DFT results

Calculations on HfTiTe₄ (space group P2/m) with rev-vdW-DF2 yield an atomic volume of 28.1 Å^3/atom.
Calculations on KRb₂Ag₃O₆ (space group C2/m) (C2/m-type order, 67% pairs of dissimilar atoms) with r2SCAN meta-GGA yield a theoretical energy gap of 1.00 eV.